Experiment gives FePSe (P21/c) a density of 6.2 g/cm³ (arsenopyrite type, 298 K, X-ray density).
Task: estimate the r2SCAN result for FePSe (P2_1/c).
Answer: density 6.36 g/cm³, energy above competing phases 121 meV/atom and cohesive energy 3.79 eV/atom